{"formula": "PtAu", "sg": "P4/mmm, tetragonal", "xc": "PW91", "remark": "doubtful", "density of states within about 0.4 eV of the Fermi energy [states/eV per atom]": 0.829}
{"formula": "HfTiSe4", "sg": "P-3m1, trigonal", "case": "Bi replacing Se (next to 3 Ti), 1 in 16", "xc": "r2SCAN+D3(BJ)", "remark": "doubtful: the average over energy may be far from the value at the Fermi level itself, and can even change the other way", "density of states within about 0.4 eV of the Fermi energy [states/eV per atom]": 0.269}
{"formula": "HfTiN2", "sg": "P2/m, monoclinic", "xc": "PBEsol", "density of states within about 0.4 eV of the Fermi energy [states/eV per atom]": 0.375}
{"formula": "B20 nickel monosilicide", "case": "Bi replacing Si, 12.5% Bi", "xc": "rev-vdW-DF2", "density of states within about 0.4 eV of the Fermi energy [states/eV per atom]": 0.419}
{"formula": "NiTeSe", "sg": "P3m1", "case": "S substituting for Te, 1 in 9", "xc": "r²SCAN", "density of states within about 0.4 eV of the Fermi energy [states/eV per atom]": 0.440}
{"formula": "SnSi3GeC3", "sg": "Cm", "xc": "PBEsol", "density of states within about 0.4 eV of the Fermi energy [states/eV per atom]": 0.069}
{"formula": "Zr5Al2C3", "sg": "C2/m, monoclinic", "case": "N replacing C (site 1 of 2), 1 in 9", "xc": "RPBE", "density of states within about 0.4 eV of the Fermi energy [states/eV per atom]": 0.328}
{"formula": "Ta3CN2", "sg": "R32, rhombohedral", "xc": "LDA", "density of states within about 0.4 eV of the Fermi energy [states/eV per atom]": 0.429}
{"formula": "Ag3Sb", "sg": "Pmmn, orthorhombic", "case": "Pb replacing Ag (site 1 of 2), 8.33% Pb", "xc": "revPBE", "density of states within about 0.4 eV of the Fermi energy [states/eV per atom]": 0.287}
{"formula": "SbTaS2Se2", "sg": "P-6m2, hexagonal", "xc": "rev-vdW-DF2", "density of states within about 0.4 eV of the Fermi energy [states/eV per atom]": 0.555}
{"formula": "WMoCo6", "sg": "P-6m2, hexagonal", "case": "Ni replacing Co (site 1 of 2), 5.56% Ni", "xc": "PBE", "density of states within about 0.4 eV of the Fermi energy [states/eV per atom]": 0.910, "spin polarization around the Fermi energy [%]": -5.52, "total magnetic moment per cell [μB]": 4.713, "highest spin magnetic moment among all atomic sites [μB]": 0.393}
{"formula": "Al13Os4", "sg": "C2/m, monoclinic", "case": "Cd replacing Al (site 1 of 7), 7.69% Cd", "xc": "r2SCAN+rVV10", "density of states within about 0.4 eV of the Fermi energy [states/eV per atom]": 0.248}